KHBr$_2$ in P6$_3$/mmc, neutral $\mathrm{H_{i}}$, supercell size: 32 atoms by r2SCAN+D3(BJ) -> total spin magnetic moment of the cell 1 μ_B, maximum atom-resolved spin moment 0.419 μ_B
TiAl3-type Pd3In in I4/mmm, Y substituting for In, 20% Y by HSE06 -> average DOS within approximately ±0.4 eV of the Fermi level 0.266 states/eV per atom
(110) Zn$_2$SeTe surface in I$\bar{4}$2d, 18.6-Å-thick slab by r2SCAN+rVV10 -> ionization potential (IP) 5.66 eV
Fr2MgF4 in I4/mmm by PET-MAD-S 1.6 (machine-learned potential) -> bulk modulus B 13 GPa
Pb2CdSeTe2 in C2/m, (110) surface, 4.2 Å film by PBEsol -> theoretical band gap 1.41 eV
Mo4Cr3 in I4/mmm by PET-OMat-S (machine-learned potential) (remark: without LO-TO splitting) -> top zone-centre optical mode 283 cm-1
La$_3$CrAlS$_7$ in P6$_3$, neutral $\mathrm{Vac_{S}}$ (site 2 of 3), supercell size: 24 atoms by PBEsol+DMFT -> maximum dynamically screened moment of a d shell in the paramagnetic state 4.509 μ_B, instantaneous d-shell moment (maximum over sites) 4.568 μ_B
perovskite YTiO$_3$, $\mathrm{N_{O}}$ (4-fold site), substitution level 1/24 by PBEsol (remark: doubtful: the moment doesn't fit the electron count, so bands are partly filled on this k-mesh) -> average DOS within approximately ±0.4 eV of the Fermi level 0.421 states/eV per atom, spin polarization near the Fermi level 52.05 %, total spin magnetic moment of the cell 6.678 μ_B, maximum atom-resolved spin moment 0.605 μ_B
(110) K$_2$GeF$_6$ surface in Fm$\bar{3}$m, 11.6-Å-thick slab by SevenNet-l3i5 (machine-learned potential) -> surface energy per unit area 0.18 J/m²
(110) Sc$_3$BC$_3$ surface in P4/mmm, 9.3-Å-thick slab by HSE06 (remark: doubtful: it includes the strain energy of another functional's geometry) -> surface energy per unit area 1.20 J/m²
(110) Ti$_5$NiGa$_4$ surface in P4/mmm, 3.9-Å-thick slab by HSE06 (remark: doubtful) -> average DOS within approximately ±0.2 eV of the Fermi level 0.270 states/eV per atom
(100) GaAlSb$_2$ surface in Pmn2$_1$, 4.3-Å-thick slab by r2SCAN -> surface energy per unit area 0.47 J/m²
(100) MgZr$_2$Sn surface in I4/mmm, 8.6-Å-thick slab by WC -> theoretical band gap 0.00 eV
Ba$_2$Pd$_4$AuGe$_3$ in P$\bar{4}$m2, neutral $\mathrm{Pd_{Ge}}$ (4-fold site), 30-atom supercell, referenced to the pure elements by HSE06 (remark: doubtful: it includes the strain energy of another functional's geometry) -> formation energy -0.45 eV
Ge$_{13}$Si$_3$ in R3m, $\mathrm{Al_{Ge}}$ (site 9 of 13), substitution level 1/39 by LDA (remark: doubtful: it includes the strain energy of another functional's geometry) -> ΔE$_{sub}$ 0.30 eV
Ti$_2$CuAl$_3$ in P3m1, neutral $\mathrm{Vac_{Ti}}$ (next to 6 Al and 6 Ti), 24-atom supercell, referenced to the pure elements by r2SCAN -> formation energy 2.27 eV
MgPd$_3$O$_6$ in Cmmm, $\mathrm{Au_{Pd}}$ (6-fold site), substitution level 1/12 by PBEsol (remark: doubtful) -> ΔE$_{sub}$ 1.94 eV
3C-SiC in F$\bar{4}$3m, vanadium dopant on a silicon site, substitution level 1/27 by r2SCAN+rVV10 -> ΔE$_{sub}$ 2.24 eV
SnO in Pca2$_1$ by HSE06 -> theoretical E$_g$ (direct) 2.793 eV, directional harmonic mean hole mass ⟨1/m$_h$*⟩⁻¹ 0.747 m_0 [experiment: SnO (P4/nmm): smallest direct gap 2.27 eV]
Sc4GeSe3 in I4/mmm, neutral Se vacancy (site 1 of 2), 32-atom cell by mBEEF -> average DOS within approximately ±0.4 eV of the Fermi level 0.418 states/eV per atom
Ba2GeO2Te2 in P21/m, (010) surface, 6.4 Å film by HSE03 -> ionization potential (IP) 5.43 eV
Ti$_3$Ir$_2$NiGa$_3$ in P$\bar{6}$2m by LDA -> E$_f$ -0.78 eV atom⁻¹
RhPoBr in C2/m by optB88-vdW -> cell volume per atom 27.4 Å³/atom
pyrite-type GeN$_2$ by LDA -> theoretical maximum gap around the Fermi energy 2.451 eV, theoretical HOMO-LUMO gap 2.451 eV
SrCaBi$_6$ in P4/mmm, $\mathrm{Cd_{Bi}}$ (next to 8 Bi and 4 Sr), substitution level 1/24 by LAK (remark: doubtful: it includes the strain energy of another functional's geometry) -> ΔE$_{sub}$ -0.12 eV
rock-salt LuS by vdW-DF-cx -> average DOS within approximately ±0.4 eV of the Fermi level 0.378 states/eV per atom, G$_{VRH}$ 48.40 GPa, E$_{Hill}$ 126.8 GPa, C$_{11}$ 294.4 GPa, C$_{12}$ 19.86 GPa, C$_{44}$ 19.75 GPa
Zr6Ni2Si5Ge in P1, middle pair by mBEEF -> average DOS within approximately ±0.4 eV of the Fermi level 0.466 states/eV per atom
In2GaAl5N8 in Cm, neutral Ga interstitial, 32-atom cell by HSE06 (remark: doubtful) -> theoretical maximum gap around the Fermi energy 1.446 eV, total spin magnetic moment of the cell 0.000 μ_B, maximum atom-resolved spin moment 0.000 μ_B
(110) MgNiN surface in P4/mmm, 8.8-Å-thick slab by LDA -> electron work function 4.27 eV
(11$\bar{2}$0) ZrPtGe surface in P6$_3$mc, 4.3-Å-thick slab by HSE06 (remark: doubtful: it includes the strain energy of another functional's geometry) -> surface energy per unit area 1.78 J/m²
delafossite YCuO$_2$ in R$\bar{3}$m, $\mathrm{Sc_{Cu}}$, substitution level 1/7 by r2SCAN+rVV10 -> ΔE$_{sub}$ -1.48 eV
TiMo$_2$Si$_2$Ge$_4$ in C2 by r2SCAN -> average DOS within approximately ±0.4 eV of the Fermi level 0.369 states/eV per atom, enthalpy of mixing ΔH$_{mix}$ from the C222 end members TiMo$_2$Ge$_6$ and TiMo$_2$Si$_6$ 25.86 meV per atom